{"compound": "gallium(III) nitride", "system": "N monovacancy next to P on the N site, net spin 0 μB at charge +3 and 1 μB at charge +2", "method": "r2SCAN", "remark": "one charge is never the lowest (negative U); one charge would lose its carrier to a band", "offset ΔQ of the potential energy curve minima for charge states +3 and +2 [amu^½ Å]": 4.06, "largest single-atom relaxation between charge states +3 and +2 [Å]": 0.28}
{"compound": "diamond (carbon)", "system": "interstitial H atom next to Sn at a substitutional site, net spin 1 μB at charge 0 and 0 μB at charge -1", "method": "DD-r²SCAN", "remark": "the pair isn't bound at some charges", "offset ΔQ of the potential energy curve minima for charge states 0 and -1 [amu^½ Å]": 0.85, "largest single-atom relaxation between charge states 0 and -1 [Å]": 0.21}
{"compound": "diamond cubic Si", "space_group": "Fd-3m", "system": "Cd on Si's site, net spin 1 μB at charge -1 and 0 μB at charge -2", "method": "DD-r²SCAN", "offset ΔQ of the potential energy curve minima for charge states -1 and -2 [amu^½ Å]": 1.43, "largest single-atom relaxation between charge states -1 and -2 [Å]": 0.08}
{"compound": "baddeleyite-type hafnium dioxide", "system": "interstitial H atom next to Y on the Hf site, net spin 1 μB at charge -1 and 0 μB at charge -2, in a metastable form at charge -2", "method": "DD-r²SCAN", "remark": "one charge is never the lowest (negative U); the pair isn't bound at some charges", "offset ΔQ of the potential energy curve minima for charge states -1 and -2 [amu^½ Å]": 2.33, "largest single-atom relaxation between charge states -1 and -2 [Å]": 0.13}
{"compound": "4H-carborundum", "space_group": "P63mc", "system": "Si monovacancy next to B on the C site, on the hexagonal site of C and the hexagonal site of Si, net spin 0 μB at charge +1 and 1 μB at charge 0", "method": "r2SCAN", "remark": "one charge is never the lowest (negative U); the same atoms are lower as another defect; the spin is unsure; it has rearranged away from the named sites", "offset ΔQ of the potential energy curve minima for charge states +1 and 0 [amu^½ Å]": 1.60, "largest single-atom relaxation between charge states +1 and 0 [Å]": 0.18}
{"compound": "corundum (aluminium oxide)", "system": "interstitial Fe atom, net spin 1 μB at charge +3 and 0 μB at charge +2", "method": "HSE06", "remark": "the spin is unsure", "offset ΔQ of the potential energy curve minima for charge states +3 and +2 [amu^½ Å]": 1.04, "largest single-atom relaxation between charge states +3 and +2 [Å]": 0.07}
{"compound": "β-Si3N4", "space_group": "P63/m", "system": "Tc on Si's site, net spin 1 μB at charge 0 and 0 μB at charge -1", "method": "HSE06", "offset ΔQ of the potential energy curve minima for charge states 0 and -1 [amu^½ Å]": 1.40, "largest single-atom relaxation between charge states 0 and -1 [Å]": 0.11}
{"compound": "alpha-quartz silicon dioxide", "system": "O monovacancy next to C on the O site, net spin 1 μB at charge +3 and 0 μB at charge +2, in a metastable form at charge +2", "method": "DD-r²SCAN", "remark": "one charge is never the lowest (negative U); a lower electronic state was found; the pair isn't bound at some charges; an unsure charge correction", "offset ΔQ of the potential energy curve minima for charge states +3 and +2 [amu^½ Å]": 11.51, "largest single-atom relaxation between charge states +3 and +2 [Å]": 1.05}
{"compound": "hafnon (hafnium orthosilicate)", "system": "Cu on the Hf site, net spin 1 μB at charge -2 and 0 μB at charge -3", "method": "HISS", "offset ΔQ of the potential energy curve minima for charge states -2 and -3 [amu^½ Å]": 2.20, "largest single-atom relaxation between charge states -2 and -3 [Å]": 0.13}
{"compound": "bixbyite indium sesquioxide", "system": "In monovacancy next to Mo on the In site, on the In site with 6 O neighbours at a mean 2.19 Å and the In site with 6 O neighbours at a mean 2.19 Å, net spin 0 μB at charge +2 and 1 μB at charge +1, in a metastable form at charge +1", "method": "HSE06", "remark": "one charge is never the lowest (negative U)", "offset ΔQ of the potential energy curve minima for charge states +2 and +1 [amu^½ Å]": 2.65, "largest single-atom relaxation between charge states +2 and +1 [Å]": 0.30}
{"compound": "wurtzite ZnO", "space_group": "P63mc", "system": "F on O's site next to interstitial H, net spin 1 μB at charge +1 and 0 μB at charge 0", "method": "HSE06", "remark": "one charge is never the lowest (negative U); the pair isn't bound at some charges", "offset ΔQ of the potential energy curve minima for charge states +1 and 0 [amu^½ Å]": 4.06, "largest single-atom relaxation between charge states +1 and 0 [Å]": 0.69}